| formula | symmetry | theory | result |
|---|---|---|---|
| PtCu5Au6 | Immm | DFT (r2SCAN) | nearest-neighbour bond length d(Cu–Au) 2.65 angstrom; nearest-neighbour bond length d(Pt–Cu) 2.79 angstrom |
| Hg3Tl10Cl16 | I4/m | r²SCAN+rVV10 | incompressibility 23 GPa |
| PbKAs | P63mc | r²SCAN+rVV10 | elastic modulus c11 51.4 GPa; elastic modulus c12 17.4 GPa; elastic modulus c13 17.2 GPa; elastic modulus c33 32.9 GPa; elastic modulus c44 16.9 GPa |
| UCsTe2 | P63/mmc | r²SCAN+rVV10 | in-plane (ab) hole effective mass 1.5 mₑ |
| Be17W2 | R-3m | DFT (r2SCAN) | reflectivity (450 nm) 44 %; reflectivity (550 nm) 45 %; reflectivity (633 nm) 49 %; reflectivity (650 nm) 49 % |
| ScNi2RuB | P4/mmm | DFT (r2SCAN) | Sc 3d partial density of states at the Fermi level per eV per Sc atom 0.013; Ni 3d partial density of states at the Fermi level per eV per Ni atom 0.15; Ru 4d partial density of states at the Fermi level per eV per Ru atom 0.12; B 2p partial density of states at the Fermi level per eV per B atom 0.041 |
| ZrScN | P3m1 | DFT (r2SCAN) | plasma frequency ω_p 2.82 eV; v_F,rms 3.02 ×10⁵ m/s; bulk resistivity × electron mean free path 21.0 ×10⁻¹⁶ Ω m²; ħω_p,min 1.82 eV; highest plasma frequency ω_p in any direction 3.21 eV; resistivity × MFP along the best axis 17.0 ×10⁻¹⁶ Ω m² |
| Ba2Cu7As6O24 | P-1 | DFT (r2SCAN) | hole effective mass m_h* at 7° to the [10−1] axis 6.6 mₑ; hole mass 29° off the bc-plane normal 21 mₑ; effective mass of holes at 15° to the b-axis 46 mₑ |